First-principles data

PET-MAD-S 1.6 (machine-learned potential) gives Mg2 Pt1 Zn1 [Fm-3m] a heat of formation of -0.56 eV atom⁻¹. r2SCAN predicts that Al1 As2 Ga1 [P2/m] has a heat of formation of -0.31 eV atom⁻¹. r2SCAN predicts that Ag1 Cu1 Y1 [I4mm] has a heat of formation of -0.21 eV atom⁻¹. SevenNet-l3i5 (machine-learned potential) predicts that Li1 P1 Sr1 [P-6m2] has a heat of formation of -0.92 eV atom⁻¹. r²SCAN+rVV10 predicts that Bi1 In1 Lu2 O6 [R3] has a heat of formation of -2.70 eV atom⁻¹. PET-OMat-S (machine-learned potential) gives Au2 In1 Pd1 [I4/mmm] a heat of formation of -0.27 eV atom⁻¹. r2SCAN gives Mo2 Ni1 Pt1 [Pmmm] a heat of formation of -0.13 eV atom⁻¹. LDA gives Cs3 Cu2 P2 Rb1 [Pm] (remark: doubtful: it includes the strain energy of another functional's geometry) a heat of formation of -0.33 eV atom⁻¹.